Relaxed structures from a DFT study of interstitial Pd in In4AsP3 (P-43m)

They can include metastable forms and reference structures, such as a clean host or a free molecule. Learned potentials proposed many of the starting structures, and made any amorphous part.

A periodic cell (As6In24P18Pd), relaxed in r2SCAN+rVV10 with forces of up to 0.19 eV/Å left:
49
Lattice="-5.9341 -5.9341 5.9341 -5.9341 5.9341 5.9341 -5.9341 0 -11.8683" pbc="T T T"
P -8.858 -0.029 -8.905
In -7.386 1.498 -7.448
Pd -7.205 -1.809 -7.344
P -8.914 -3.009 -5.961
P -8.866 2.961 -5.971
As -5.856 0.033 -5.91
In -10.273 1.452 -4.492
In -10.335 -4.469 -4.413
In -7.408 -1.544 -4.449
P -11.82 2.881 -3.053
P -11.843 -2.977 -2.998
P -8.858 -0.039 -2.986
P -2.923 -0.044 -2.975
P -5.911 2.944 -2.97
In -10.34 -1.527 -1.534
In -4.418 -1.533 -1.536
In -13.348 1.395 -1.535
In -7.408 1.465 -1.523
In -10.338 4.371 -1.533
P -8.863 -2.98 -0.04
As -17.773 -0.018 -0.009
As -11.829 -0.041 0.002
As -5.895 -0.023 -0.013
P -8.869 2.933 -0.024
In -10.268 -4.406 1.539
In -13.348 -1.539 1.496
In -7.417 -1.524 1.474
In -10.327 1.487 1.488
In -4.384 1.487 1.492
In -7.409 4.394 1.477
P -5.924 -2.998 2.928
P -8.877 -0.031 2.944
P -11.844 2.93 2.941
P -5.912 2.936 2.945
P -14.808 -0.043 2.961
In -7.404 -4.46 4.411
In -10.339 -1.526 4.413
In -4.436 -1.538 4.398
In -13.348 1.47 4.405
In -7.422 1.479 4.401
In -4.421 4.409 4.406
P -8.871 -2.994 5.9
As -11.842 -0.023 5.917
As -5.914 -0.016 5.91
P -8.886 2.942 5.895
In -7.419 -1.53 7.404
In -10.337 1.494 7.41
In -7.412 4.379 7.402
P -8.899 -0.041 8.858

A periodic cell (As12In48P36Pd, charge +1, atomic moments summing to 0.6 μB), relaxed in r2SCAN+rVV10:
97
Lattice="5.9341 11.8683 5.9341 5.9341 5.9341 -11.8683 -5.9341 11.8683 -5.9341" pbc="T T T"
In 1.371 19.309 -16.276
P 2.967 11.872 -14.833
P 0.002 14.849 -14.842
P 2.957 17.773 -14.839
In 4.428 25.28 -13.357
In 1.466 16.284 -13.33
In 4.396 19.295 -13.228
P 2.963 8.905 -11.868
As 0.003 11.879 -11.874
As 5.929 11.879 -11.858
P 2.977 14.844 -11.87
As -0.007 17.835 -11.86
As 5.921 23.751 -11.858
P 2.948 20.803 -11.823
In 4.402 10.382 -10.368
In 1.512 13.374 -10.367
In 7.425 13.406 -10.364
In -1.509 16.302 -10.359
In 4.42 16.302 -10.352
In 1.494 19.321 -10.33
In 7.449 19.324 -10.341
In 4.429 22.255 -10.329
P 2.962 5.944 -8.897
P 5.897 8.935 -8.882
P 2.958 11.874 -8.895
P 8.882 11.923 -8.878
P 0.016 14.847 -8.919
P 5.926 14.849 -8.896
P 2.969 17.813 -8.897
P 8.898 17.801 -8.896
P 5.932 20.776 -8.893
P 2.964 23.758 -8.888
In -1.494 13.375 -7.479
In 10.346 19.323 -7.452
In 4.399 7.454 -7.432
In 1.497 10.362 -7.443
In 7.449 10.367 -7.448
In 4.436 13.37 -7.447
In 1.523 16.28 -7.449
In 7.433 16.307 -7.437
In 4.429 19.315 -7.433
In 1.508 22.246 -7.432
In 7.441 22.238 -7.44
In 4.425 25.259 -7.433
P -2.951 14.855 -5.978
As 0.038 17.834 -5.966
P 2.97 2.985 -5.933
As 0.001 5.936 -5.932
P 2.959 8.915 -5.925
As -0.004 11.872 -5.93
As 5.946 11.871 -5.936
P 2.986 14.835 -5.945
P 8.893 14.854 -5.924
As 5.931 17.808 -5.927
P 2.97 20.778 -5.936
In 1.509 7.441 -4.431
In -1.509 10.326 -4.428
In 4.435 10.371 -4.434
In 1.544 13.377 -4.433
In 7.435 13.386 -4.422
In 4.427 16.3 -4.427
In 10.35 16.308 -4.418
In -1.513 16.453 -4.433
In 1.517 19.329 -4.414
In 7.438 19.317 -4.428
In 4.434 22.233 -4.435
Pd -1.888 13.789 -4.02
P 2.973 5.939 -2.962
P 0.009 8.893 -2.965
P 5.931 8.921 -2.955
P 2.982 11.867 -2.966
P 5.929 14.842 -2.965
P 0.038 14.854 -2.987
P 2.957 17.794 -2.967
P 0.002 20.782 -2.964
P 5.93 20.77 -2.971
P 2.972 23.737 -2.983
In 1.465 4.449 -1.529
In -1.507 7.444 -1.511
In 4.417 7.462 -1.51
In 1.519 10.36 -1.526
In 4.429 13.383 -1.505
In 1.511 16.312 -1.461
In 7.436 16.302 -1.509
In 4.43 19.302 -1.513
In 1.528 22.231 -1.517
P 2.967 8.913 0.006
As 0.034 11.856 0.018
As 5.935 11.88 0.005
P 2.971 14.832 0.011
P 2.966 20.757 -0.014
In 4.43 10.376 1.507
In 7.446 13.385 1.503
In 4.425 16.305 1.504
In 1.511 19.314 1.51
P 5.926 14.834 2.958
As 5.921 11.858 5.901

A periodic cell (As12In48P36Pd), relaxed in r2SCAN+rVV10:
97
Lattice="5.9341 11.8683 5.9341 5.9341 5.9341 -11.8683 -5.9341 11.8683 -5.9341" pbc="T T T"
In 1.431 19.319 -16.286
P 2.963 11.878 -14.829
P 2.941 17.764 -14.81
In 4.422 13.386 -13.371
In 4.419 25.261 -13.364
In 1.477 16.28 -13.344
In 4.42 19.326 -13.301
P 2.962 8.907 -11.865
As -0.004 11.877 -11.86
As 5.925 11.881 -11.856
P 2.968 14.837 -11.856
As -0.008 17.816 -11.856
As 5.941 17.795 -11.856
As 5.922 23.748 -11.856
P 2.948 20.79 -11.841
In 4.416 10.37 -10.359
In 1.506 13.381 -10.353
In 7.431 13.389 -10.353
In -1.511 16.303 -10.354
In 4.42 16.302 -10.352
In 7.437 19.317 -10.354
In 7.436 25.255 -10.355
In 1.499 19.316 -10.345
In 4.42 22.242 -10.346
P 2.96 5.94 -8.892
P 0.001 8.908 -8.902
P 5.909 8.919 -8.882
P 2.967 11.876 -8.896
P 8.885 11.892 -8.881
P 0.003 14.844 -8.902
P 5.928 14.845 -8.894
P 2.963 17.808 -8.894
P 8.894 17.807 -8.895
P 5.932 20.777 -8.894
P 2.959 23.747 -8.891
P 5.92 26.704 -8.896
In -1.519 13.391 -7.455
In 4.414 7.448 -7.43
In 1.513 10.363 -7.447
In 7.438 10.366 -7.439
In 4.425 13.383 -7.438
In 1.506 16.297 -7.44
In 7.435 16.301 -7.436
In 4.423 19.317 -7.438
In 10.352 19.316 -7.439
In 1.502 22.236 -7.437
In 7.436 22.241 -7.435
In 4.416 25.251 -7.43
P -2.996 14.862 -5.973
P 2.96 2.975 -5.923
As -0.005 5.944 -5.927
P 2.962 8.911 -5.925
As 0.003 11.868 -5.933
As 5.929 11.871 -5.931
P 2.971 14.843 -5.937
P 8.889 14.842 -5.922
As 0.009 17.818 -5.943
As 5.931 17.808 -5.93
As 11.855 17.792 -5.941
P 2.965 20.776 -5.933
In 1.505 7.451 -4.425
In -1.518 10.348 -4.417
In 4.427 10.365 -4.423
In 1.525 13.39 -4.413
In 7.429 13.38 -4.42
In 4.424 16.301 -4.426
In 10.349 16.301 -4.419
In -1.514 16.374 -4.42
In 1.507 19.321 -4.423
In 7.438 19.314 -4.425
In 4.425 22.233 -4.428
Pd -1.768 13.645 -4.162
P 2.967 5.949 -2.969
P 0.004 8.901 -2.959
P 5.928 8.908 -2.957
P 2.97 11.865 -2.961
P 5.928 14.842 -2.958
P 2.975 17.817 -2.969
P -0.006 20.773 -2.964
P 2.966 23.734 -2.968
P 0.045 14.866 -2.937
In 1.476 4.463 -1.528
In 4.418 7.453 -1.503
In 1.508 10.363 -1.506
In 4.422 13.379 -1.502
In 1.533 16.334 -1.475
In 7.433 16.303 -1.499
In 4.43 19.322 -1.508
In 1.507 22.231 -1.51
P 2.96 8.906 0.01
As 5.931 11.872 0.007
P 2.97 14.838 0.013
P 2.961 20.769 -0.003
In 4.42 10.369 1.513
In 7.436 13.38 1.514
In 4.423 16.306 1.513
P 5.923 14.838 2.968

A periodic cell (As12In48P36Pd, charge +1, atomic moments summing to 0.6 μB), relaxed in r2SCAN+rVV10:
97
Lattice="5.9341 11.8683 5.9341 5.9341 5.9341 -11.8683 -5.9341 11.8683 -5.9341" pbc="T T T"
In 1.369 19.317 -16.294
P 2.971 17.759 -14.823
In 4.424 25.283 -13.358
In 1.463 16.285 -13.34
In 4.43 19.327 -13.224
P 2.963 8.908 -11.87
As 0.007 11.876 -11.875
P 2.972 14.842 -11.87
As -0.014 17.826 -11.854
As 5.909 23.755 -11.853
As 5.919 11.89 -11.841
P 2.938 20.797 -11.817
In 4.399 10.373 -10.356
In 1.511 13.38 -10.369
In 7.432 13.415 -10.358
In -1.509 16.303 -10.357
In 7.439 19.324 -10.35
In 7.441 25.257 -10.357
In 4.416 16.298 -10.349
In 1.487 19.315 -10.328
In 4.419 22.25 -10.328
P 2.962 5.944 -8.9
P 0.007 8.913 -8.906
P 5.892 8.925 -8.875
P 2.961 11.883 -8.898
P 8.88 11.916 -8.877
P 0.01 14.844 -8.918
P 5.931 14.854 -8.893
P 2.965 17.81 -8.9
P 8.897 17.808 -8.898
P 5.928 20.775 -8.898
P 2.953 23.75 -8.885
P 5.924 26.702 -8.899
In -1.508 13.391 -7.476
In 1.521 16.28 -7.452
In 4.398 7.447 -7.423
In 1.504 10.372 -7.44
In 7.452 10.355 -7.447
In 4.439 13.372 -7.446
In 7.433 16.308 -7.427
In 4.422 19.313 -7.436
In 10.353 19.321 -7.439
In 1.501 22.238 -7.43
In 7.44 22.235 -7.444
In 4.421 25.246 -7.432
P -2.978 14.833 -5.963
As 0.032 17.828 -5.967
P 2.969 2.977 -5.932
P 2.958 8.917 -5.926
As -0.002 11.886 -5.935
As 5.946 11.868 -5.947
P 2.987 14.839 -5.948
P 8.886 14.848 -5.921
As 5.928 17.816 -5.93
P 2.971 20.783 -5.939
In 1.512 7.439 -4.434
In -1.497 10.337 -4.437
In 4.441 10.367 -4.439
In 1.544 13.387 -4.431
In 7.435 13.374 -4.424
In 4.431 16.296 -4.429
In 10.346 16.294 -4.411
In -1.505 16.446 -4.426
In 1.518 19.331 -4.429
In 7.439 19.315 -4.426
In 4.441 22.233 -4.44
Pd -1.892 13.778 -4.016
P 0.007 2.969 -2.958
P -2.966 5.939 -2.972
P 2.971 5.942 -2.962
P 0.012 8.892 -2.971
P 5.925 8.919 -2.955
P 2.987 11.87 -2.978
P 5.935 14.841 -2.971
P 2.975 17.817 -2.983
P 0 20.779 -2.971
P 2.976 23.735 -2.985
P 0.044 14.836 -2.95
In 1.475 4.483 -1.504
In -1.511 7.452 -1.513
In 4.417 7.461 -1.509
In 1.524 10.361 -1.536
In 4.433 13.381 -1.513
In 7.444 16.294 -1.511
In 1.521 16.361 -1.481
In 4.442 19.314 -1.522
In 1.533 22.226 -1.522
P 2.967 8.916 0
As 0.03 11.834 0.018
As 5.93 11.883 0.005
P 2.959 14.837 -0.008
As 5.939 17.804 -0.009
P 2.972 20.759 -0.011
In 4.427 10.375 1.509
In 7.449 13.382 1.504
In 4.43 16.307 1.504
As 5.914 11.831 5.91

A periodic cell (As6In24P18Pd, charge +2, net moment 2 μB), relaxed in HSE06 with forces of up to 0.12 eV/Å left:
49
Lattice="-5.9341 -5.9341 5.9341 -5.9341 5.9341 5.9341 -5.9341 0 -11.8683" pbc="T T T"
In -7.485 1.51 -7.452
P -8.87 -2.987 -5.958
As -5.902 0.047 -5.973
As -11.884 0.005 -5.904
P -8.91 2.966 -5.945
In -10.556 -4.413 -4.428
In -7.457 -1.313 -4.428
In -10.366 1.531 -4.441
P -2.973 -0.018 -2.974
P -11.861 2.987 -2.995
P -5.926 2.965 -2.958
P -11.919 -2.937 -2.939
P -8.93 0.051 -2.939
In -13.343 1.49 -1.56
In -10.349 -1.516 -1.522
In -4.407 -1.473 -1.45
In -7.42 1.522 -1.5
In -10.389 4.395 -1.485
In -7.451 -4.412 -1.316
As -11.844 0 -0.016
As -5.955 -0.006 0.012
P -8.869 2.991 -0.018
P -8.929 -2.932 0.053
In -10.359 -4.423 1.544
In -13.338 -1.554 1.472
In -7.434 -1.498 1.546
In -1.536 -1.512 1.509
In -10.288 1.492 1.475
In -4.434 1.505 1.514
In -7.434 4.421 1.522
Pd -13.777 1.92 1.914
P -14.8 -0.015 2.928
P -11.845 2.944 2.923
P -5.942 -2.993 2.978
P -8.887 0.007 2.984
P -2.978 -0.018 2.97
P -5.932 2.964 2.97
In -7.472 -4.428 4.427
In -10.342 -1.515 4.413
In -4.5 -1.468 4.408
In -7.429 1.512 4.43
P -8.914 -2.978 5.937
P -8.906 2.947 5.935
As -5.96 5.895 5.9
As -11.831 -0.029 5.955
In -7.476 -1.504 7.433
In -10.353 1.514 7.458
P -8.907 0.001 8.898
In -10.348 -1.515 10.34

A periodic cell (As6In24P18Pd, charge +1, net moment 1 μB), relaxed in HSE06 with forces of up to 0.13 eV/Å left:
49
Lattice="-5.9341 -5.9341 5.9341 -5.9341 5.9341 5.9341 -5.9341 0 -11.8683" pbc="T T T"
In -7.469 1.507 -7.436
P -8.893 -2.96 -5.971
As -5.893 0.041 -5.955
As -11.884 0.006 -5.905
P -8.906 2.969 -5.938
In -7.485 -1.344 -4.47
In -10.512 -4.404 -4.443
In -10.363 1.527 -4.434
P -2.962 -0.006 -2.969
P -11.885 2.968 -2.996
P -5.924 2.96 -2.96
P -11.911 -2.947 -2.946
P -8.919 0.047 -2.942
In -10.345 -1.517 -1.524
In -4.422 -1.476 -1.489
In -13.362 1.497 -1.536
In -7.428 1.526 -1.492
In -10.406 4.405 -1.519
In -7.459 -4.452 -1.345
P -8.914 -2.937 0.039
As -11.85 -0.005 -0.013
As -5.941 0.005 0.01
P -8.892 2.997 -0.021
In -10.343 -4.416 1.537
In -13.35 -1.538 1.496
In -7.429 -1.495 1.53
In -1.539 -1.512 1.508
In -10.307 1.497 1.488
In -4.432 1.509 1.516
In -7.44 4.423 1.516
Pd -13.751 1.921 1.919
P -5.947 -2.99 2.968
P -14.807 -0.025 2.968
P -8.884 0.004 2.978
P -2.976 -0.01 2.976
P -11.828 2.949 2.958
P -5.939 2.963 2.97
In -7.454 -4.431 4.435
In -10.342 -1.517 4.41
In -4.501 -1.475 4.406
In -7.438 1.512 4.438
In -4.422 4.417 4.413
P -8.906 -2.975 5.937
P -8.914 2.964 5.928
As -5.957 5.897 5.916
As -11.822 -0.029 5.96
In -7.471 -1.504 7.442
In -10.348 1.517 7.454
P -8.91 -0.002 8.903

A periodic cell (As6In24P18Pd), relaxed in HSE06:
49
Lattice="-5.9341 -5.9341 5.9341 -5.9341 5.9341 5.9341 -5.9341 0 -11.8683" pbc="T T T"
In -7.446 -1.508 -10.349
In -7.454 1.517 -7.444
P -8.933 -2.939 -5.973
As -5.931 0.02 -5.946
P -8.91 2.967 -5.935
In -10.437 -4.425 -4.427
In -7.446 -1.431 -4.42
In -10.37 1.521 -4.426
P -11.891 -2.952 -2.963
P -8.912 0.029 -2.955
P -2.962 0.013 -2.966
P -11.876 2.965 -2.965
P -5.936 2.966 -2.964
P -5.888 -2.933 -2.937
In -10.353 -1.511 -1.522
In -4.4 -1.47 -1.47
In -13.396 1.515 -1.515
In -7.441 1.522 -1.499
In -10.38 4.4 -1.48
In -7.441 -4.413 -1.436
P -8.914 -2.95 0.02
As -11.865 -0.003 -0.003
As -5.945 0.012 0.012
P -8.898 2.965 0.013
In -10.365 -4.423 1.515
In -13.389 -1.515 1.517
In -7.447 -1.498 1.518
In -10.353 1.512 1.528
In -4.435 1.521 1.509
In -7.447 4.429 1.517
Pd -13.632 1.775 1.768
P -5.943 -2.965 2.962
P -14.864 -0.032 2.992
P -8.9 0 2.981
P -2.97 0.015 2.958
P -5.941 2.97 2.974
In -7.443 -4.415 4.429
In -10.363 -1.509 4.423
In -4.455 -1.472 4.402
In -7.447 1.514 4.436
In -4.428 4.425 4.425
P -8.907 -2.964 5.933
As -11.861 -0.013 5.946
As -5.944 0.008 5.943
P -8.899 2.965 5.949
As -5.955 5.919 5.922
In -7.457 -1.499 7.44
In -10.367 1.508 7.447
P -8.912 -0.003 8.9

A periodic cell (As6In24P18Pd, charge +4), relaxed in HSE06:
49
Lattice="-5.9341 -5.9341 5.9341 -5.9341 5.9341 5.9341 -5.9341 0 -11.8683" pbc="T T T"
P -8.897 0.007 -8.852
In -7.466 1.564 -7.403
P -8.902 -3.132 -5.935
As -11.845 0.014 -5.927
As -5.957 0.014 -5.942
P -8.902 3.204 -5.937
In -10.339 1.556 -4.458
In -13.381 -1.459 -4.406
In -7.417 -1.539 -4.415
In -10.499 -4.299 -4.264
P -11.792 3.063 -3.058
P -8.905 0.006 -3.014
P -11.939 -2.878 -2.882
P -5.913 -2.931 -2.948
P -14.894 -0.005 -2.861
P -2.913 -0.023 -2.935
P -5.806 2.837 -2.851
In -13.236 1.647 -1.67
In -7.395 -4.361 -1.503
In -10.342 -1.471 -1.508
In -4.402 -1.494 -1.49
In -7.456 1.46 -1.488
In -10.359 4.479 -1.529
P -8.95 2.951 -0.057
P -8.925 -2.969 -0.014
As -17.716 -0.002 -0.006
Pd -14.833 -0.044 -0.001
As -11.954 0.01 -0.005
As -5.933 -0.03 -0.001
In -10.305 -4.484 1.504
In -7.465 -1.494 1.491
In -1.528 -1.469 1.514
In -4.404 1.459 1.483
In -10.385 1.569 1.539
In -7.503 4.413 1.458
In -13.138 -1.642 1.692
P -6.055 2.836 2.842
P -5.955 -2.931 2.947
P -14.769 -0.012 2.858
P -8.952 -0.019 2.932
In -4.662 4.293 4.237
In -7.409 -4.371 4.403
In -4.453 -1.541 4.418
In -7.488 1.455 4.43
In -10.299 -1.518 4.474
As -11.867 -0.033 5.931
P -8.872 2.967 5.948
P -8.854 -2.982 5.981
In -10.413 1.574 7.432

A periodic cell (As6In24P18Pd, charge -2), relaxed in HSE06:
49
Lattice="-5.9341 -5.9341 5.9341 -5.9341 5.9341 5.9341 -5.9341 0 -11.8683" pbc="T T T"
In -7.534 1.458 -7.504
P -8.916 -2.955 -6.161
As -5.869 0.024 -6.044
P -8.968 2.907 -6.001
As -11.642 -5.737 -5.728
In -7.427 -1.505 -4.678
In -10.368 1.462 -4.438
In -9.832 -3.91 -3.918
P -12.084 -2.966 -3.015
P -5.917 -2.946 -2.953
P -8.904 0.025 -2.969
P -11.917 2.91 -3.027
P -5.889 2.915 -3.005
P -2.929 -0.004 -2.945
Pd -8.295 -2.32 -2.357
In -13.434 1.458 -1.619
In -7.488 1.549 -1.555
In -10.628 -1.508 -1.512
In -4.413 -1.519 -1.521
In -10.376 4.25 -1.528
P -8.93 -2.951 0.006
As -5.98 -0.008 -0.043
As -11.976 0.034 0.052
P -8.9 2.926 0.065
In -10.301 -4.453 1.488
In -13.407 -1.672 1.469
In -7.488 -1.519 1.485
In -4.464 1.487 1.464
In -7.441 4.404 1.542
In -10.395 1.508 1.555
P -6.003 -3.003 2.931
P -14.854 -0.253 2.949
P -3.001 -0.043 2.874
P -8.908 -0.005 2.976
P -5.932 2.942 2.984
In -4.487 -1.521 4.306
In -10.359 -1.545 4.386
In -13.419 1.281 4.394
In -7.456 1.495 4.441
In -7.339 -4.542 4.497
In -4.534 4.484 4.495
P -8.93 -3.041 5.855
As -11.84 -0.055 5.948
As -5.957 -0.053 5.907
P -8.879 2.984 5.947
In -7.347 4.499 7.344
In -7.565 -1.53 7.361
In -10.374 1.533 7.426
P -8.99 -0.05 8.853

A periodic cell (As6In24P18Pd, charge -1, net moment 1 μB), relaxed in HSE06:
49
Lattice="-5.9341 -5.9341 5.9341 -5.9341 5.9341 5.9341 -5.9341 0 -11.8683" pbc="T T T"
In -7.526 1.472 -7.498
P -8.906 -2.934 -6.106
As -5.865 0.047 -6.044
P -8.957 2.92 -5.983
As -11.677 -5.765 -5.759
In -7.404 -1.466 -4.666
In -10.383 1.463 -4.45
In -9.997 -4.062 -4.074
P -5.943 -2.964 -2.975
P -12.035 -2.943 -2.988
P -8.927 -0.008 -2.989
P -11.906 2.925 -3.021
P -5.919 2.912 -2.996
P -2.939 -0.017 -2.948
Pd -8.311 -2.373 -2.375
In -13.424 1.476 -1.596
In -10.611 -1.475 -1.478
In -4.439 -1.524 -1.527
In -7.485 1.496 -1.548
In -10.376 4.299 -1.533
P -8.933 -2.976 -0.019
As -5.966 -0.01 -0.028
P -8.904 2.928 0.027
As -11.976 0.05 0.062
In -10.312 -4.451 1.502
In -13.406 -1.636 1.476
In -7.482 -1.53 1.466
In -10.38 1.507 1.54
In -4.458 1.498 1.48
In -7.451 4.392 1.531
P -5.993 -3.001 2.929
P -2.998 -0.037 2.894
P -14.827 -0.175 2.969
P -8.91 -0.018 2.958
P -5.936 2.95 2.986
In -4.492 -1.516 4.327
In -10.357 -1.556 4.38
In -13.35 1.273 4.449
In -7.464 1.493 4.423
In -7.359 -4.521 4.482
In -4.51 4.477 4.483
P -8.924 -3.033 5.87
As -5.965 -0.04 5.901
P -8.884 2.987 5.93
As -11.802 -0.077 5.981
In -7.54 -1.522 7.366
In -10.347 1.54 7.438
In -7.369 4.488 7.36
P -8.961 -0.04 8.869

A periodic cell (As6In24P18Pd, charge +3, net moment 1 μB), relaxed in HSE06 with forces of up to 0.16 eV/Å left:
49
Lattice="-5.9341 -5.9341 5.9341 -5.9341 5.9341 5.9341 -5.9341 0 -11.8683" pbc="T T T"
P -8.905 -0.025 -8.892
In -7.491 1.507 -7.437
As -5.888 0.052 -5.966
P -8.837 -3.019 -5.924
As -11.891 0.006 -5.887
P -8.914 2.97 -5.944
In -10.597 -4.38 -4.447
In -7.49 -1.275 -4.444
In -10.364 1.535 -4.444
P -2.965 -0.021 -2.979
P -11.874 2.985 -3.012
P -11.927 -2.933 -2.922
P -8.936 0.06 -2.928
In -13.328 1.473 -1.573
In -10.343 -1.517 -1.519
In -4.405 -1.444 -1.452
In -7.416 1.532 -1.495
In -10.42 4.386 -1.497
In -7.449 -4.412 -1.277
As -11.841 -0.004 -0.019
As -5.963 -0.004 0.018
P -8.877 3.005 -0.033
P -8.932 -2.927 0.061
In -13.319 -1.567 1.459
In -1.547 -1.514 1.499
In -10.271 1.472 1.458
In -4.431 1.503 1.516
In -7.437 4.414 1.52
In -10.351 -4.415 1.557
In -7.428 -1.501 1.552
Pd -13.775 1.923 1.939
P -14.757 -0.001 2.92
P -11.856 2.909 2.911
P -11.856 -2.968 2.98
P -5.938 -3.012 2.985
P -8.88 0.006 2.982
P -5.933 2.96 2.965
In -7.477 -4.431 4.434
In -10.327 -1.522 4.409
In -4.54 -1.438 4.387
In -7.425 1.511 4.426
P -8.911 -2.978 5.942
P -8.916 2.95 5.915
As -5.954 5.886 5.899
As -11.817 -0.041 5.958
In -7.48 -1.508 7.442
In -10.343 1.52 7.45
P -8.913 0.004 8.895
In -10.348 -1.52 10.329

A periodic cell (As6In24P18Pd, charge +2), relaxed in HSE06 with forces of up to 0.12 eV/Å left:
49
Lattice="-5.9341 -5.9341 5.9341 -5.9341 5.9341 5.9341 -5.9341 0 -11.8683" pbc="T T T"
P -8.906 -0.021 -8.88
In -7.474 1.501 -7.422
P -8.857 -2.995 -5.937
As -11.895 0.011 -5.889
As -5.875 0.043 -5.949
P -8.909 2.97 -5.938
In -10.564 -4.361 -4.472
In -7.52 -1.303 -4.494
In -10.363 1.531 -4.437
P -2.955 -0.006 -2.973
P -11.897 2.969 -3.014
P -5.92 2.96 -2.953
P -11.921 -2.941 -2.928
P -8.924 0.055 -2.934
In -13.343 1.48 -1.553
In -10.339 -1.517 -1.52
In -4.426 -1.455 -1.501
In -7.424 1.531 -1.486
In -10.429 4.403 -1.54
In -7.453 -4.448 -1.304
P -8.915 -2.933 0.049
As -11.845 -0.008 -0.016
As -5.946 0.002 0.013
P -8.898 3.015 -0.04
In -13.326 -1.557 1.48
In -7.421 -1.498 1.539
In -1.554 -1.512 1.498
In -10.287 1.478 1.467
In -4.432 1.503 1.517
In -7.444 4.415 1.518
In -10.336 -4.408 1.551
Pd -13.759 1.924 1.953
P -11.834 2.913 2.95
P -5.942 -3.008 2.98
P -14.759 -0.015 2.962
P -8.878 0.005 2.975
P -5.936 2.958 2.966
In -7.461 -4.435 4.443
In -10.328 -1.523 4.407
In -4.539 -1.45 4.398
In -7.435 1.514 4.433
In -4.418 4.413 4.404
P -8.906 -2.976 5.943
P -8.927 2.968 5.908
As -5.952 5.886 5.915
As -11.809 -0.043 5.965
In -7.479 -1.506 7.449
In -10.339 1.525 7.448
P -8.917 0.004 8.9

A periodic cell (As6In24P18Pd, charge +2, net moment 2 μB), relaxed in DD-RSH-CAM:
49
Lattice="-5.9341 -5.9341 5.9341 -5.9341 5.9341 5.9341 -5.9341 0 -11.8683" pbc="T T T"
In -7.485 1.51 -7.452
P -8.87 -2.987 -5.958
As -5.902 0.047 -5.973
As -11.884 0.005 -5.904
P -8.91 2.966 -5.945
In -10.556 -4.413 -4.428
In -7.457 -1.313 -4.428
In -10.366 1.531 -4.441
P -2.973 -0.018 -2.974
P -11.861 2.987 -2.995
P -5.926 2.965 -2.958
P -11.919 -2.937 -2.939
P -8.93 0.051 -2.939
In -13.343 1.49 -1.56
In -10.349 -1.516 -1.522
In -4.407 -1.473 -1.45
In -7.42 1.522 -1.5
In -10.389 4.395 -1.485
In -7.451 -4.412 -1.316
As -11.844 0 -0.016
As -5.955 -0.006 0.012
P -8.869 2.991 -0.018
P -8.929 -2.932 0.053
In -10.359 -4.423 1.544
In -13.338 -1.554 1.472
In -7.434 -1.498 1.546
In -1.536 -1.512 1.509
In -10.288 1.492 1.475
In -4.434 1.505 1.514
In -7.434 4.421 1.522
Pd -13.777 1.92 1.914
P -14.8 -0.015 2.928
P -11.845 2.944 2.923
P -5.942 -2.993 2.978
P -8.887 0.007 2.984
P -2.978 -0.018 2.97
P -5.932 2.964 2.97
In -7.472 -4.428 4.427
In -10.342 -1.515 4.413
In -4.5 -1.468 4.408
In -7.429 1.512 4.43
P -8.914 -2.978 5.937
P -8.906 2.947 5.935
As -5.96 5.895 5.9
As -11.831 -0.029 5.955
In -7.476 -1.504 7.433
In -10.353 1.514 7.458
P -8.907 0.001 8.898
In -10.348 -1.515 10.34

A periodic cell (As6In24P18Pd, charge +1, net moment 1 μB), relaxed in DD-RSH-CAM with forces of up to 0.12 eV/Å left:
49
Lattice="-5.9341 -5.9341 5.9341 -5.9341 5.9341 5.9341 -5.9341 0 -11.8683" pbc="T T T"
In -7.469 1.507 -7.436
P -8.893 -2.96 -5.971
As -5.893 0.041 -5.955
As -11.884 0.006 -5.905
P -8.906 2.969 -5.938
In -7.485 -1.344 -4.47
In -10.512 -4.404 -4.443
In -10.363 1.527 -4.434
P -2.962 -0.006 -2.969
P -11.885 2.968 -2.996
P -5.924 2.96 -2.96
P -11.911 -2.947 -2.946
P -8.919 0.047 -2.942
In -10.345 -1.517 -1.524
In -4.422 -1.476 -1.489
In -13.362 1.497 -1.536
In -7.428 1.526 -1.492
In -10.406 4.405 -1.519
In -7.459 -4.452 -1.345
P -8.914 -2.937 0.039
As -11.85 -0.005 -0.013
As -5.941 0.005 0.01
P -8.892 2.997 -0.021
In -10.343 -4.416 1.537
In -13.35 -1.538 1.496
In -7.429 -1.495 1.53
In -1.539 -1.512 1.508
In -10.307 1.497 1.488
In -4.432 1.509 1.516
In -7.44 4.423 1.516
Pd -13.751 1.921 1.919
P -5.947 -2.99 2.968
P -14.807 -0.025 2.968
P -8.884 0.004 2.978
P -2.976 -0.01 2.976
P -11.828 2.949 2.958
P -5.939 2.963 2.97
In -7.454 -4.431 4.435
In -10.342 -1.517 4.41
In -4.501 -1.475 4.406
In -7.438 1.512 4.438
In -4.422 4.417 4.413
P -8.906 -2.975 5.937
P -8.914 2.964 5.928
As -5.957 5.897 5.916
As -11.822 -0.029 5.96
In -7.471 -1.504 7.442
In -10.348 1.517 7.454
P -8.91 -0.002 8.903
